Calculated properties

Calculations on Ni substituting for Pd (next to 4 Cu, 5 Pd and 3 Y) in Y2Pd5Cu5 [Pmmm] (1 in 10) with r2SCAN+rVV10 yield a substitution energy of 0.70 eV.
With LDA, we obtain for ordered ScTe0.5Se0.5 [P4/mmm, No. 123] (remark: doubtful: it includes the strain energy of another functional's geometry) an enthalpy of mixing ΔH_mix from the Fm-3m end members ScSe and ScTe of 64.18 meV atom⁻¹.
Calculations on an Au-for-Pt substitution (Au_Pt) in Cs3PtH5 [P4/mbm, No. 127] (1 in 4) with r²SCAN yield a cell length a of 8.304 Å, a c lattice constant of 6.191 Å, an average distance from the dopant site to its 4 nearest neighbors of 1.628 Å and a relative variation of the volume per atom of 2.937 %.
Calculations on the neutral Mn self-interstitial (Mn_i) in TiMnGaC [P63mc, No. 186] (32-atom cell) with r²SCAN (remark: doubtful) yield a M_tot per cell of 18.68 μ_B.
Calculations on AgAu3Cu2Ga4 [Amm2, No. 38] with HSE06 (remark: doubtful: it includes the strain energy of another functional's geometry) yield an enthalpy of mixing ΔH_mix from the I4mm end members Ag2CuGa2 and Au2CuGa2 of -3.320 meV atom⁻¹.
Calculations on Sc8C3NS3 [R-3m, No. 166] with r2SCAN+SOC yield a D(E) averaged from about 0.4 eV below to about 0.4 eV above E_F of 0.295 states/eV per atom.
Calculations on a (10-10)-oriented Y2RhGa3 surface [P63/mmc, No. 194] (14.2 Å film) with r2SCAN+rVV10 yield a vacuum work function of 3.14 eV.
With HSE06, we obtain for Nb6Cr7 [R-3m, No. 166] a D(E) averaged from about 0.4 eV below to about 0.4 eV above E_F of 0.653 states/eV per atom.
Calculations on ScHf2N3 [P-3m1] with PET-OMAD-S (machine-learned potential) yield a volume per atom of 11.3 Å³ per atom.
Calculations on MnAu2Zn [Fm-3m, No. 225] with optPBE-vdW yield a net magnetization of 0.99 μ_B/atom. Experimentally, MnAu2Zn (B2, Pm-3m) has a saturation moment per atom of 1.15 μB.
With PBEsol, we obtain for a (100)-oriented SmSF surface [P4/nmm, No. 129] (7.7 Å film) a D(E) averaged from about 0.2 eV below to about 0.2 eV above E_F of 2.429 states/eV per atom, a spin polarization near the Fermi level of 99.86 % and a largest atomic spin magnetic moment of 5.166 μ_B.
With r²SCAN, we obtain for a (100)-oriented CaTi2Ga4 surface [I4/mmm, No. 139] (10.2 Å film) a calculated band-gap energy of 0.00 eV.
Calculations on Sc10Ga3As3 [P-62m, No. 189] with PBEsol yield a polycrystalline shear modulus in the Voigt-Reuss-Hill approximation of 65.83 GPa, an isotropic Young's modulus in the Voigt–Reuss–Hill (VRH) scheme of 158.1 GPa, an elastic constant C11 of 195.8 GPa, an elastic constant C12 of 55.50 GPa, an elastic constant C13 of 37.85 GPa and an elastic constant C33 of 148.7 GPa.
With r²SCAN, we obtain for neutral antisite Fe on the Si sublattice (Fe_Si) in ZrFe10Si2 [C2/m, No. 12] (26-atom cell) a mean radial displacement of the defect's first coordination shell (positive outward) of 0.006 Å and a maximum host-atom displacement of 0.023 Å.
With WC, we obtain for Fe2ZrO5 [Cmcm, No. 63] a largest atomic spin magnetic moment of 3.861 μ_B.
Calculations on DySBr [Pmmn, No. 59] with r2SCAN+D3(BJ) yield an enthalpy of formation of -2.40 eV/atom.
Calculations on As substituting for S (site 5 of 5) in Mg3Zn5S5Te3 [P3m1] (1 in 15) with r2SCAN+D3(BJ)-ATM yield a substitution energy of 2.18 eV.
With TM, we obtain for YZr3Al8 [P3m1, No. 156] a D(E) averaged from about 0.4 eV below to about 0.4 eV above E_F of 0.416 states/eV per atom.
Calculations on Fe substituting for Ni in delta-Al3Ni2 [P-3m1] (1 in 18) with mBEEF (remark: doubtful: it includes the strain energy of another functional's geometry) yield a substitution energy of 1.45 eV.
Calculations on a 2D form of VPtS4 [C2/m, No. 12] (1 layer) with r2SCAN+D3(BJ) yield an average nearest-neighbour interatomic distance of 2.351 Å, a thickness between the outermost atoms of 2.955 Å, a cell length a of 3.395 Å and a lattice parameter b of 11.84 Å.
With r²SCAN, we obtain for ordered InAs0.5Sb0.5 [P-4m2, No. 115] a maximum zone-centre vibrational frequency of the computational cell of 200.3 cm^-1.
With HISS, we obtain for a (11-20)-oriented SrYPt2P2 surface [P-3m1, No. 164] (4.1 Å film) a vacuum work function of 3.71 eV.
With HSE06, we obtain for an Au-for-Zr substitution (Au_Zr) in Al4Zr2C5 [R-3m, No. 166] (1 in 8) a D(E) averaged from about 0.4 eV below to about 0.4 eV above E_F of 0.151 states/eV per atom.
Calculations on an Al-for-Ga substitution (Al_Ga) (next to 6 Ga, 3 Nb and 3 V) in Nb3VGa2C2 [P3m1, No. 156] (1 in 8) with HSE06 yield a D(E) averaged from about 0.4 eV below to about 0.4 eV above E_F of 0.344 states/eV per atom.